Relaxed structures from a DFT study of Ni(EtCp)2 adsorbed on Al/Ni-terminated NiAl(110) precovered with 2.4 (EtCp) per nm²

They can include metastable forms and reference structures, such as a clean host or a free molecule. Learned potentials proposed many of the starting structures, and made any amorphous part.

A slab (Al56C42H54Ni57, net moment 1.9 μB), relaxed in rev-vdW-DF2 with the first 56 atoms held:
209
Lattice="14.112 0 0 -4.704 11.6418 0 0 0 32.5" pbc="T T F"
Ni 0 0 6
Ni 7.056 0 6
Al 4.704 0.832 6
Al 11.76 0.832 6
Ni 2.352 1.663 6
Ni 9.408 1.663 6
Al 0 2.495 6
Al 7.056 2.495 6
Ni 4.704 3.326 6
Ni 11.76 3.326 6
Al 2.352 4.158 6
Al 9.408 4.158 6
Ni 0 4.989 6
Ni 7.056 4.989 6
Al -2.352 5.821 6
Al 4.704 5.821 6
Ni 2.352 6.652 6
Ni 9.408 6.652 6
Al 0 7.484 6
Al 7.056 7.484 6
Ni -2.352 8.316 6
Ni 4.704 8.316 6
Al 2.352 9.147 6
Al 9.408 9.147 6
Ni 0 9.979 6
Ni 7.056 9.979 6
Al -2.352 10.81 6
Al 4.704 10.81 6
Ni 3.528 0 8.037
Ni 10.584 0 8.037
Al 1.176 0.832 8.037
Al 8.232 0.832 8.037
Ni 5.88 1.663 8.037
Ni 12.936 1.663 8.037
Al 3.528 2.495 8.037
Al 10.584 2.495 8.037
Ni 1.176 3.326 8.037
Ni 8.232 3.326 8.037
Al -1.176 4.158 8.037
Al 5.88 4.158 8.037
Ni 3.528 4.989 8.037
Ni 10.584 4.989 8.037
Al 1.176 5.821 8.037
Al 8.232 5.821 8.037
Ni -1.176 6.652 8.037
Ni 5.88 6.652 8.037
Al 3.528 7.484 8.037
Al 10.584 7.484 8.037
Ni 1.176 8.316 8.037
Ni 8.232 8.316 8.037
Al -1.176 9.147 8.037
Al 5.88 9.147 8.037
Ni -3.528 9.979 8.037
Ni 3.528 9.979 8.037
Al 1.176 10.81 8.037
Al 8.232 10.81 8.037
Al 4.705 0.853 10.03
Ni 9.4 1.636 10.042
Ni 2.338 1.705 10.045
Al 7.042 2.499 10.006
Ni 7.072 5.003 10.047
Al 11.722 5.814 10.049
Al 7.041 7.488 10.023
Ni -2.345 8.317 10.038
Ni 4.701 8.323 9.976
Al 9.407 9.132 10.032
Al -2.359 10.818 10.015
Ni 2.337 11.638 10.035
Ni 14.051 -0.001 10.086
Al 11.745 0.823 10.145
Al -0.002 2.503 10.082
Ni 11.76 3.313 10.068
Ni 4.696 3.373 10.063
Al 2.36 4.181 10.142
Al 9.413 4.171 10.068
Ni 0.046 5.01 10.061
Al 4.686 5.828 10.085
Ni 2.334 6.635 10.115
Ni 9.384 6.624 10.136
Al 0.015 7.531 10.067
Al 2.337 9.149 10.058
Ni 0.002 10.011 10.133
Ni 7.068 10 10.086
Al 4.723 10.821 10.08
Ni 3.525 0.016 11.924
Ni 8.184 3.299 11.917
Ni -1.218 6.691 11.897
Ni 8.206 8.275 11.932
Ni -3.516 9.979 11.925
Ni 3.506 10.01 11.949
Al 1.198 0.776 12.042
Ni 5.87 1.714 11.95
Al 10.528 2.5 12.046
Al -1.18 4.224 12.014
Ni 5.912 6.682 11.964
Al 8.142 0.854 12.107
Ni 12.955 1.748 12.132
Al 3.56 2.467 12.092
Ni 1.189 3.266 12.136
Al 5.922 4.183 12.119
Ni 10.536 4.995 12.124
Al 3.571 7.552 12.071
Ni 1.159 8.433 12.06
Al 5.844 9.121 12.099
Ni 10.441 0.026 12.223
Ni 3.616 5.023 12.207
Al 1.111 5.933 12.189
Al 10.567 7.545 12.178
Al 8.268 10.708 12.207
Al 8.183 5.828 12.319
Al -1.227 9.184 12.268
Al 1.158 10.912 12.269
C 12.042 1.938 14.043
C 2.151 3.143 14.05
C 13.12 1 14.13
C 10.773 1.161 14.067
C 0.998 4 14.11
C 3.352 4.012 14.111
C 1.448 5.399 14.216
C 7.866 11.285 14.223
C 6.396 11.403 14.229
C 10.096 5.052 14.292
C 2.925 5.374 14.252
H 1.32 8.075 14.261
C 0.706 8.976 14.341
H 10.401 4.018 14.442
H -0.009 1.254 14.53
H 9.871 1.571 14.532
H 2.169 2.137 14.474
H 12.103 2.944 14.463
H 0.045 3.674 14.531
H 4.29 3.651 14.54
C 8.731 5.48 14.578
H -2.09 6.154 14.569
C 10.933 6.174 14.599
C -0.699 9.008 14.63
C 1.213 10.29 14.59
H 2.271 10.546 14.619
H 7.903 4.791 14.732
H 3.479 7.418 14.736
H -1.324 8.122 14.733
H 7.764 2.576 14.797
H 4.791 6.25 14.834
H 5.718 9.434 14.817
H -3.152 10.419 14.819
H 8.367 10.538 14.845
H 4.477 10.672 14.835
H 0.902 6.084 14.873
H 6.728 7.397 14.939
C 10.117 7.245 15.016
C 0.133 11.099 15.031
C 3.717 6.382 15.051
C 8.771 6.809 15.053
C -1.035 10.32 15.076
C 5.537 10.492 15.076
H 4.899 0.52 15.265
H 10.451 8.248 15.275
H 2.282 0.241 15.485
H 7.826 8.662 15.497
C -2.385 10.78 15.532
C 7.61 7.586 15.577
C 7.239 2.377 15.731
H 6.099 4.281 16.092
H 7.891 0.294 16.244
C 6.34 3.264 16.395
C 7.293 1.168 16.487
C 3.447 6.246 16.558
C 5.796 10.709 16.575
H 2.388 6.425 16.793
H 6.846 10.504 16.834
H 10.277 0.105 16.862
H 10.867 2.703 16.938
H 3.707 5.237 16.913
C 7.288 7.238 17.04
C -2.728 10.33 16.96
H 9.671 5.122 17.129
H 4.048 6.975 17.124
H -2.67 9.236 17.061
H 7.056 6.168 17.15
H 5.159 10.044 17.179
H -3.747 10.645 17.239
H 6.425 7.817 17.4
C 6.423 1.291 17.615
C 5.843 2.598 17.553
Ni 8.038 2.776 17.688
C 10.206 3.029 17.74
H 8.146 7.462 17.693
H 2.432 10.187 17.701
H -2.026 10.766 17.687
C 9.577 4.304 17.84
H 5.146 3.015 18.279
H 0.391 11.46 18.369
C 6.094 0.226 18.618
C 2.392 10.715 18.666
C 9.792 2.246 18.857
H 3.404 11.079 18.898
C 8.775 4.303 19.022
H 10.088 1.219 19.066
H 8.161 5.131 19.368
H 2.107 9.982 19.433
H 5.99 0.681 19.618
C 8.905 3.028 19.662
H 6.228 3.138 20.539
H 8.138 1.501 20.935
C 8.295 2.593 20.962
C 6.987 3.297 21.319
H 7.132 4.382 21.427
H 9.029 2.766 21.772
H 6.586 2.921 22.271

A slab (Al56C42H54Ni57, net moment 1.9 μB), relaxed in rev-vdW-DF2 with the first 56 atoms held:
209
Lattice="14.112 0 0 -4.704 11.6418 0 0 0 32.5" pbc="T T F"
Ni 0 0 6
Ni 7.056 0 6
Al 4.704 0.832 6
Al 11.76 0.832 6
Ni 2.352 1.663 6
Ni 9.408 1.663 6
Al 0 2.495 6
Al 7.056 2.495 6
Ni 4.704 3.326 6
Ni 11.76 3.326 6
Al 2.352 4.158 6
Al 9.408 4.158 6
Ni 0 4.989 6
Ni 7.056 4.989 6
Al -2.352 5.821 6
Al 4.704 5.821 6
Ni 2.352 6.652 6
Ni 9.408 6.652 6
Al 0 7.484 6
Al 7.056 7.484 6
Ni -2.352 8.316 6
Ni 4.704 8.316 6
Al 2.352 9.147 6
Al 9.408 9.147 6
Ni 0 9.979 6
Ni 7.056 9.979 6
Al -2.352 10.81 6
Al 4.704 10.81 6
Ni 3.528 0 8.037
Ni 10.584 0 8.037
Al 1.176 0.832 8.037
Al 8.232 0.832 8.037
Ni 5.88 1.663 8.037
Ni 12.936 1.663 8.037
Al 3.528 2.495 8.037
Al 10.584 2.495 8.037
Ni 1.176 3.326 8.037
Ni 8.232 3.326 8.037
Al -1.176 4.158 8.037
Al 5.88 4.158 8.037
Ni 3.528 4.989 8.037
Ni 10.584 4.989 8.037
Al 1.176 5.821 8.037
Al 8.232 5.821 8.037
Ni -1.176 6.652 8.037
Ni 5.88 6.652 8.037
Al 3.528 7.484 8.037
Al 10.584 7.484 8.037
Ni 1.176 8.316 8.037
Ni 8.232 8.316 8.037
Al -1.176 9.147 8.037
Al 5.88 9.147 8.037
Ni -3.528 9.979 8.037
Ni 3.528 9.979 8.037
Al 1.176 10.81 8.037
Al 8.232 10.81 8.037
Al 4.705 0.853 10.03
Ni 9.399 1.637 10.042
Ni 2.337 1.706 10.045
Al 7.041 2.5 10.005
Ni 7.072 5.004 10.047
Al 11.721 5.814 10.049
Al 7.04 7.488 10.023
Ni -2.346 8.318 10.038
Ni 4.701 8.324 9.977
Al 9.406 9.132 10.032
Al -2.36 10.819 10.015
Ni 2.336 11.638 10.034
Ni 14.05 0 10.086
Al 11.745 0.823 10.145
Al -0.002 2.503 10.081
Ni 11.76 3.313 10.067
Ni 4.695 3.373 10.063
Al 2.36 4.182 10.142
Al 9.413 4.172 10.068
Ni 0.045 5.01 10.061
Al 4.685 5.829 10.085
Ni 2.333 6.636 10.115
Ni 9.383 6.624 10.136
Al 0.014 7.532 10.067
Al 2.337 9.149 10.058
Ni 0.002 10.011 10.133
Ni 7.067 10 10.086
Al 4.723 10.822 10.08
Ni 3.524 0.017 11.924
Ni 8.183 3.3 11.917
Ni -1.219 6.691 11.897
Ni 8.205 8.277 11.931
Ni -3.518 9.98 11.925
Ni 3.504 10.011 11.949
Al 1.197 0.777 12.042
Ni 5.869 1.715 11.95
Al 10.527 2.501 12.045
Al -1.182 4.225 12.013
Ni 5.91 6.683 11.964
Al 8.141 0.855 12.107
Ni 12.955 1.749 12.132
Al 3.559 2.467 12.092
Ni 1.187 3.267 12.136
Al 5.921 4.184 12.119
Ni 10.535 4.996 12.124
Al 3.57 7.553 12.071
Ni 1.158 8.434 12.059
Al 5.843 9.123 12.099
Ni 10.439 0.028 12.224
Ni 3.615 5.024 12.207
Al 1.11 5.934 12.188
Al 10.566 7.545 12.178
Al 8.267 10.709 12.208
Al 8.182 5.829 12.319
Al -1.229 9.184 12.268
Al 1.156 10.912 12.269
C 12.04 1.943 14.042
C 2.149 3.145 14.049
C 13.118 1.003 14.13
C 10.771 1.167 14.066
C 0.995 4.001 14.109
C 3.349 4.014 14.111
C 1.445 5.4 14.215
C 7.861 11.289 14.223
C 6.392 11.409 14.229
C 10.087 5.051 14.295
C 2.922 5.375 14.251
H 1.318 8.077 14.263
C 0.702 8.977 14.343
H 10.389 4.016 14.444
H -0.011 1.256 14.53
H 9.869 1.578 14.531
H 2.166 2.139 14.474
H 12.103 2.949 14.463
H 0.043 3.675 14.53
H 4.287 3.652 14.539
C 8.723 5.483 14.577
H -2.096 6.148 14.574
C 10.927 6.171 14.601
C -0.704 9.005 14.629
C 1.205 10.293 14.589
H 2.262 10.55 14.621
H 7.893 4.796 14.733
H 3.477 7.419 14.734
H -1.327 8.118 14.732
H 7.754 2.58 14.793
H 4.787 6.251 14.837
H 5.709 9.444 14.824
H -3.161 10.411 14.811
H 8.361 10.542 14.847
H 4.47 10.685 14.838
H 0.898 6.085 14.872
H 6.728 7.413 14.922
C 10.113 7.246 15.015
C 0.122 11.099 15.027
C 3.713 6.384 15.051
C 8.766 6.813 15.05
C -1.045 10.317 15.072
C 5.531 10.502 15.08
H 4.885 0.521 15.259
H 10.45 8.247 15.274
H 2.269 0.236 15.475
H 7.828 8.671 15.492
C -2.396 10.775 15.525
C 7.605 7.595 15.568
C 7.221 2.381 15.722
H 6.074 4.284 16.068
H 7.874 0.301 16.246
C 6.314 3.267 16.375
C 7.271 1.174 16.481
C 3.438 6.251 16.557
C 5.791 10.725 16.577
H 2.378 6.432 16.789
H 6.839 10.516 16.838
H 10.277 0.125 16.859
H 3.694 5.24 16.914
H 10.836 2.726 16.959
C 7.27 7.246 17.027
C -2.741 10.329 16.953
H 9.628 5.138 17.147
H 7.031 6.178 17.134
H 4.038 6.978 17.125
H -2.679 9.235 17.058
H 5.15 10.067 17.185
H -3.762 10.641 17.228
H 6.406 7.829 17.381
C 5.807 2.603 17.53
C 6.39 1.298 17.6
Ni 7.999 2.785 17.685
H 8.123 7.465 17.688
H 2.391 10.192 17.691
H -2.042 10.77 17.68
C 10.167 3.046 17.756
C 9.53 4.318 17.855
H 5.103 3.02 18.248
H 0.353 11.471 18.356
C 6.056 0.235 18.605
C 2.351 10.721 18.655
C 9.746 2.257 18.867
H 3.364 11.083 18.888
C 8.718 4.31 19.029
H 10.043 1.231 19.075
H 8.097 5.134 19.372
H 2.063 9.99 19.423
H 5.952 0.692 19.604
C 8.847 3.033 19.666
H 6.159 3.116 20.513
H 8.08 1.496 20.927
C 8.226 2.59 20.959
C 6.907 3.281 21.302
H 7.04 4.367 21.413
H 8.948 2.768 21.777
H 6.5 2.899 22.248

A slab (Al56C42H54Ni57, net moment 2 μB), relaxed in rev-vdW-DF2 with the first 56 atoms held:
209
Lattice="14.112 0 0 -4.704 11.6418 0 0 0 32.5" pbc="T T F"
Ni 0 0 6
Ni 7.056 0 6
Al 4.704 0.832 6
Al 11.76 0.832 6
Ni 2.352 1.663 6
Ni 9.408 1.663 6
Al 0 2.495 6
Al 7.056 2.495 6
Ni 4.704 3.326 6
Ni 11.76 3.326 6
Al 2.352 4.158 6
Al 9.408 4.158 6
Ni 0 4.989 6
Ni 7.056 4.989 6
Al -2.352 5.821 6
Al 4.704 5.821 6
Ni 2.352 6.652 6
Ni 9.408 6.652 6
Al 0 7.484 6
Al 7.056 7.484 6
Ni -2.352 8.316 6
Ni 4.704 8.316 6
Al 2.352 9.147 6
Al 9.408 9.147 6
Ni 0 9.979 6
Ni 7.056 9.979 6
Al -2.352 10.81 6
Al 4.704 10.81 6
Ni 3.528 0 8.037
Ni 10.584 0 8.037
Al 1.176 0.832 8.037
Al 8.232 0.832 8.037
Ni 5.88 1.663 8.037
Ni 12.936 1.663 8.037
Al 3.528 2.495 8.037
Al 10.584 2.495 8.037
Ni 1.176 3.326 8.037
Ni 8.232 3.326 8.037
Al -1.176 4.158 8.037
Al 5.88 4.158 8.037
Ni 3.528 4.989 8.037
Ni 10.584 4.989 8.037
Al 1.176 5.821 8.037
Al 8.232 5.821 8.037
Ni -1.176 6.652 8.037
Ni 5.88 6.652 8.037
Al 3.528 7.484 8.037
Al 10.584 7.484 8.037
Ni 1.176 8.316 8.037
Ni 8.232 8.316 8.037
Al -1.176 9.147 8.037
Al 5.88 9.147 8.037
Ni -3.528 9.979 8.037
Ni 3.528 9.979 8.037
Al 1.176 10.81 8.037
Al 8.232 10.81 8.037
Al 4.69 0.82 10.03
Al 11.763 0.828 10.028
Al 7.063 2.493 10.046
Ni 4.681 3.331 10.042
Al 4.685 5.81 10.034
Ni -2.336 8.299 9.996
Ni 4.728 8.319 9.999
Al -2.354 10.8 10.025
Al 4.705 10.817 10.013
Ni 2.324 11.622 10.035
Ni 9.393 11.626 10.032
Ni 2.331 1.671 10.075
Ni 9.392 1.686 10.061
Al 0.028 2.498 10.079
Ni 11.764 3.335 10.051
Al 9.424 4.164 10.149
Ni 0.036 4.999 10.06
Ni 7.11 4.993 10.079
Al 11.734 5.797 10.057
Ni 2.33 6.62 10.14
Ni 9.389 6.639 10.106
Al 0.017 7.507 10.077
Al 7.078 7.516 10.063
Al 2.342 9.13 10.06
Al 9.404 9.138 10.064
Ni 0.02 9.982 10.13
Ni 7.073 9.988 10.136
Al 2.35 4.152 10.163
Ni 5.848 1.633 11.935
Ni -1.195 6.623 11.922
Ni 5.866 6.656 11.901
Ni 3.558 10.005 11.922
Ni 5.875 11.63 11.936
Ni 12.923 1.623 11.953
Al 5.898 4.138 12.03
Al 3.572 7.542 12.046
Ni -3.499 9.973 11.952
Ni -1.188 11.599 11.955
Al 1.154 0.736 12.129
Al 8.217 0.775 12.095
Al 3.564 2.424 12.111
Al 10.624 2.437 12.095
Ni 8.18 3.227 12.113
Al -1.11 4.118 12.058
Al 10.632 7.501 12.057
Ni 1.176 8.395 12.093
Ni 8.237 8.406 12.082
Ni 1.197 3.17 12.225
Ni 10.724 4.938 12.229
Ni 3.648 5.035 12.156
Al 1.125 5.872 12.189
Al 8.205 5.892 12.158
Al -1.222 9.122 12.185
Al 5.827 9.161 12.21
Al 1.168 10.867 12.283
Al 8.23 10.86 12.296
C 9.04 3.071 14.035
C 2.357 3.143 14.061
C 10.323 3.818 14.072
C 7.984 4.036 14.078
C 3.497 4.097 14.075
C 1.129 3.897 14.202
C 10.032 5.226 14.208
C 1.486 5.334 14.212
C 2.954 5.413 14.161
C 8.562 5.387 14.172
C 1.074 8.784 14.311
C 8.069 8.825 14.311
H 6.33 7.399 14.402
H 1.876 8.05 14.394
H 8.921 8.154 14.403
H 8.953 2.071 14.463
H 2.456 2.158 14.524
H 11.208 3.385 14.543
H 4.462 3.817 14.501
H 6.997 3.802 14.478
C 6.697 8.425 14.458
C 1.279 10.198 14.533
H 3.52 6.259 14.556
H 2.261 10.665 14.615
H -0.749 7.531 14.676
C -0.294 8.52 14.652
H -3.01 9.73 14.664
C 8.124 10.226 14.668
H 11.553 1.128 14.819
H -0.265 2.366 14.806
H 8.089 6.119 14.835
H 10.746 7.178 14.819
H 9.045 10.781 14.845
H -0.907 4.011 14.871
H -2.158 5.906 14.859
H 0.932 6.013 14.868
C 5.949 9.556 14.863
H 4.873 9.58 15.033
C 0.056 10.747 14.985
C 6.826 10.654 15.027
C -0.005 3.404 15.073
C 10.894 6.114 15.077
C -0.913 9.721 15.073
H 4.59 0.158 15.194
H 2.121 0.365 15.518
C 11.148 0.372 15.517
H 10.05 0.467 15.482
C -2.334 9.848 15.539
H 6.532 1.403 15.765
H -2.565 9.008 16.217
C -2.65 11.17 16.233
C 6.16 2.191 16.417
H 3.949 1.782 16.512
C 0.345 3.507 16.567
C 10.606 5.904 16.572
H -3.669 11.165 16.647
C 4.799 2.396 16.799
H 1.209 2.869 16.81
H 0.599 4.54 16.847
H 9.563 6.154 16.818
H 6.913 6.498 16.815
C 11.644 0.664 16.94
H 10.781 4.855 16.86
H 3.366 9.472 16.883
H 3.411 11.252 16.912
H 12.742 0.614 16.993
H 8.023 3.326 16.969
C 6.944 3.205 17.052
H -1.949 11.37 17.059
H -0.503 3.182 17.189
H 11.262 6.54 17.186
H 11.333 1.67 17.266
H 5.242 6.658 17.392
H 1.131 10.309 17.536
C 3.293 10.353 17.538
C 4.748 3.532 17.658
C 6.288 6.545 17.719
H 6.536 11.573 17.656
C 6.074 4.043 17.818
H 3.853 3.938 18.127
H 4.142 10.318 18.239
H 6.57 7.449 18.279
C 1.953 10.364 18.271
Ni 5.995 1.968 18.545
C 6.463 5.278 18.571
H 7.512 5.196 18.899
H 1.87 9.444 18.88
C 1.74 11.549 19.167
H 8.497 0.772 19.452
H 5.852 5.363 19.486
H -0.479 11.501 19.49
C 5.185 0.327 19.703
C 7.435 0.799 19.683
C 5.399 1.456 20.548
C 6.794 1.752 20.533
H 4.634 2.003 21.093
H 7.283 2.565 21.065

A slab (Al56C42H54Ni57, net moment 1.9 μB), relaxed in rev-vdW-DF2 with the first 56 atoms held:
209
Lattice="14.112 0 0 -4.704 11.6418 0 0 0 32.5" pbc="T T F"
Ni 0 0 6
Ni 7.056 0 6
Al 4.704 0.832 6
Al 11.76 0.832 6
Ni 2.352 1.663 6
Ni 9.408 1.663 6
Al 0 2.495 6
Al 7.056 2.495 6
Ni 4.704 3.326 6
Ni 11.76 3.326 6
Al 2.352 4.158 6
Al 9.408 4.158 6
Ni 0 4.989 6
Ni 7.056 4.989 6
Al -2.352 5.821 6
Al 4.704 5.821 6
Ni 2.352 6.652 6
Ni 9.408 6.652 6
Al 0 7.484 6
Al 7.056 7.484 6
Ni -2.352 8.316 6
Ni 4.704 8.316 6
Al 2.352 9.147 6
Al 9.408 9.147 6
Ni 0 9.979 6
Ni 7.056 9.979 6
Al -2.352 10.81 6
Al 4.704 10.81 6
Ni 3.528 0 8.037
Ni 10.584 0 8.037
Al 1.176 0.832 8.037
Al 8.232 0.832 8.037
Ni 5.88 1.663 8.037
Ni 12.936 1.663 8.037
Al 3.528 2.495 8.037
Al 10.584 2.495 8.037
Ni 1.176 3.326 8.037
Ni 8.232 3.326 8.037
Al -1.176 4.158 8.037
Al 5.88 4.158 8.037
Ni 3.528 4.989 8.037
Ni 10.584 4.989 8.037
Al 1.176 5.821 8.037
Al 8.232 5.821 8.037
Ni -1.176 6.652 8.037
Ni 5.88 6.652 8.037
Al 3.528 7.484 8.037
Al 10.584 7.484 8.037
Ni 1.176 8.316 8.037
Ni 8.232 8.316 8.037
Al -1.176 9.147 8.037
Al 5.88 9.147 8.037
Ni -3.528 9.979 8.037
Ni 3.528 9.979 8.037
Al 1.176 10.81 8.037
Al 8.232 10.81 8.037
Al 11.762 0.852 10.029
Ni 2.35 1.643 10.044
Ni 9.39 1.703 10.046
Al -0.009 2.499 10.009
Ni 0.011 4.997 10.032
Al -0.017 7.483 10.011
Ni -2.353 8.322 9.975
Al 2.352 9.136 10.037
Al 4.705 10.82 10.009
Ni 9.395 11.635 10.039
Al 4.692 0.822 10.146
Al 7.045 2.498 10.094
Ni 4.705 3.31 10.061
Ni 11.752 3.369 10.064
Al 2.356 4.173 10.066
Al 9.412 4.178 10.144
Ni 7.097 5.003 10.061
Al 4.668 5.813 10.053
Al 11.74 5.825 10.08
Ni 2.338 6.634 10.131
Ni 9.383 6.636 10.12
Al 7.073 7.53 10.069
Ni 4.711 8.314 10.055
Al 9.395 9.147 10.059
Ni 0.003 9.999 10.098
Ni 7.063 10.006 10.128
Al -2.332 10.823 10.077
Ni 2.302 11.64 10.072
Ni 10.585 0.015 11.925
Ni 12.932 1.711 11.949
Ni 1.142 3.303 11.93
Ni 5.842 6.7 11.903
Ni 1.131 8.266 11.917
Ni -3.54 10.009 11.947
Ni 3.566 9.993 11.921
Al 8.248 0.782 12.043
Al 5.864 4.231 12.022
Ni -1.144 6.676 11.955
Al 1.098 0.857 12.098
Al 3.477 2.516 12.056
Al 10.615 2.464 12.087
Ni 8.228 3.259 12.14
Al -1.12 4.174 12.122
Ni 3.454 5.018 12.12
Al 10.632 7.543 12.06
Ni 8.221 8.43 12.075
Al -1.219 9.114 12.109
Ni 3.395 0.019 12.22
Ni 5.848 1.752 12.161
Ni 10.69 5.007 12.195
Al 8.165 5.922 12.189
Al 3.492 7.561 12.211
Al 1.231 10.707 12.181
Al 1.114 5.816 12.276
Al 5.849 9.194 12.268
Al 8.22 10.916 12.256
C 9.208 3.123 14.046
C 6.044 0.992 14.132
C 4.897 1.857 14.087
C 8.077 4.006 14.115
C 10.428 3.968 14.087
C 3.669 1.016 14.181
C 10.033 5.341 14.231
C 8.557 5.394 14.212
C 0.878 11.242 14.207
C -0.587 11.295 14.217
C 3.071 5.252 14.29
H 8.486 7.993 14.275
C 7.909 8.919 14.315
C 3.832 6.466 14.417
H 4.92 6.492 14.392
H 7.01 1.304 14.529
H 9.207 2.117 14.473
H 4.922 2.864 14.512
H 11.364 3.592 14.51
H 7.114 3.701 14.529
H 3.497 4.263 14.452
H 2.026 2.394 14.571
C 8.479 10.212 14.561
H 9.549 10.421 14.559
H -1.202 10.499 14.641
C 1.721 5.582 14.7
H -2.189 6.239 14.693
C 6.516 9.007 14.659
H 10.579 7.365 14.784
C 2.96 7.499 14.837
H 5.863 8.147 14.799
H 0.105 8.364 14.758
H 1.417 10.506 14.809
H 4.154 10.628 14.844
H 1.673 0.704 14.893
H 0.93 4.853 14.878
H 8.026 6.095 14.865
C 2.465 1.469 14.986
C 10.872 6.324 15.016
C 1.668 6.944 15.05
H 3.244 8.535 15.012
C 7.448 11.058 15.036
C 6.248 10.324 15.115
H 12.259 0.476 15.27
C 0.465 7.678 15.551
C 4.931 10.831 15.61
H 9.691 0.287 15.704
H -0.353 6.956 15.706
H 5.414 4.298 16.118
C 2.81 1.679 16.466
C 10.763 6.093 16.531
H 3.558 2.476 16.597
H 7.917 1.169 16.685
H 1.523 9.199 16.72
C 5.539 5.093 16.85
H 11.083 5.074 16.797
C 0.718 8.461 16.845
H 3.216 0.757 16.913
H 9.732 6.229 16.886
H 4.528 9.118 16.913
H 1.912 1.97 17.032
H 7.627 2.9 16.975
H 7.77 5.274 17.021
C 4.519 10.218 16.957
H -2.712 6.807 17.076
H 8.5 8.244 17.208
H -0.188 9.004 17.157
H 3.506 10.537 17.248
C 6.782 5.612 17.323
H 3.422 5.612 17.388
C 7.731 1.921 17.463
C 4.488 5.776 17.532
H 5.624 1.442 17.564
H 1.014 7.787 17.663
H 5.211 10.525 17.756
H 7.239 9.293 17.864
H 8.624 1.957 18.107
C 8.055 8.612 18.144
C 6.473 1.567 18.257
C 6.511 6.621 18.301
C 5.089 6.713 18.424
H 6.614 0.579 18.736
H 8.821 9.191 18.682
Ni 5.709 4.686 18.948
C 7.539 7.451 19.009
H 4.559 7.382 19.1
H 3.862 2.469 19.313
C 6.102 2.571 19.308
H 8.388 6.811 19.304
C 4.773 2.894 19.729
H 7.108 7.847 19.943
H 8.079 3.383 20.008
C 6.994 3.371 20.091
C 4.845 3.878 20.76
C 6.222 4.174 20.983
H 4.001 4.334 21.27
H 6.614 4.895 21.696
